Computed values

| compound | symmetry | theory | result |
|---|---|---|---|
| Co2LaO6Y | Pmc21, #26 | r2SCAN+U | c-axis hole effective mass 5.5 m0; b-axis hole effective mass 7.7 m0; hole mass along the a-axis 9.4 m0 |
| GaO8RbSe2 | P-3, #147 | r²SCAN | hole effective mass in the ab plane 4.6 m0; c-axis hole effective mass 2.9 m0 |
| As6PaRb3U2 | C2/m, #12 | r2SCAN+rVV10 | hole mass along the a-axis 1.7 m0; b-axis hole effective mass 1.7 m0; mh* (⊥ ab plane) 14 m0 |
| K2Hg2(SO3)Cl4 | P21/m | r²SCAN | b-axis hole effective mass 0.86 m0; hole eff. mass (8° from c) 1.7 m0; hole mass 8° off the bc-plane normal 5.1 m0 |
| KTlZnCl4 | P21/m | r2SCAN+rVV10 | mh* (⊥ ab plane) 1.3 m0; b-axis hole effective mass 1.9 m0; hole mass along the a-axis 2.8 m0 |
| ZrTiF6 | R-3m | r2SCAN+U | hole effective mass in the ab plane 9.1 m0; c-axis hole effective mass 10 m0 |
| Mg2Na3O6W | C2/m, #12 | r2SCAN+U | b-axis hole effective mass 9.2 m0; hole eff. mass (8° from a) 25 m0 |
| Cs2F4OSe | Cmcm, #63 | r²SCAN | c-axis hole effective mass 13 m0; hole mass along the a-axis 15 m0 |
| AgBr4K | C2/c, #15 | r2SCAN+rVV10 | b-axis hole effective mass 1.5 m0; effective hole mass along a direction tilted 4° from the normal to the a–b plane 2.3 m0; hole eff. mass (4° from a) 10 m0 |
| As2Li3Ra | C2/m, #12 | r²SCAN | b-axis hole effective mass 0.39 m0; hole eff. mass (5° from c) 0.72 m0; hole mass 5° off the bc-plane normal 8.2 m0 |
| Cs3Pb2P7O21 | P-1 | r²SCAN | effective hole mass 3° away from the [1−10] direction 7.1 m0 |
| MgVF6 | C2 | r2SCAN+U | effective hole mass 10° away from the [101] direction 5.7 m0; effective hole mass 7° away from the [10−1] direction 8.2 m0 |
| BaSr2TeO6 | R-3 | r²SCAN | hole effective mass in the ab plane 2.5 m0; c-axis hole effective mass 3.6 m0 |
| BiLaOTe2 | P4/nmm, #129 | r2SCAN+rVV10 | hole effective mass in the ab plane 0.71 m0; c-axis hole effective mass 8.0 m0 |
| F6GaHg | P-1, #2 | r²SCAN | mh* (16° from b*) 2.8 m0; effective hole mass 11° away from the [011] direction 7.0 m0; hole eff. mass (14° from a) 8.6 m0 |
| Br6PbRb4 | R-3c, #167 | r2SCAN+rVV10 | hole effective mass in the ab plane 4.1 m0; c-axis hole effective mass 3.3 m0 |
| Ho2S6SmTl3 | C2/m, #12 | r2SCAN+rVV10 | mh* (⊥ ab plane) 0.20 m0; hole mass along the a-axis 0.59 m0; b-axis hole effective mass 0.59 m0 |
| AcO6SbSn | P-31c, #163 | r²SCAN | hole effective mass in the ab plane 3.0 m0; c-axis hole effective mass 3.1 m0 |
| KN4ReTh | P21/m, #11 | r²SCAN | hole mass along the a-axis 4.4 m0; b-axis hole effective mass 6.5 m0 |
| Rb3MgNi2F9 | P-3m1 | r2SCAN+U | hole effective mass in the ab plane 49 m0 |
| Mg2SSe | P3m1, #156 | r²SCAN | hole effective mass in the ab plane 1.3 m0; c-axis hole effective mass 8.7 m0 |
| C8H6Cl2HgN4 | P2/c, #13 | r2SCAN+rVV10 | b-axis hole effective mass 0.79 m0; hole eff. mass (19° from a) 12 m0; effective hole mass along a direction tilted 19° from the normal to the a–b plane 30 m0 |
| AgBr6RbZr | P-31c, #163 | r2SCAN+rVV10 | hole effective mass in the ab plane 7.0 m0 |
| Br8InMn2Tl | C2/m, #12 | r2SCAN+U+rVV10 | hole eff. mass (3° from a) 1.7 m0; effective hole mass along a direction tilted 3° from the normal to the a–b plane 7.9 m0; b-axis hole effective mass 28 m0 |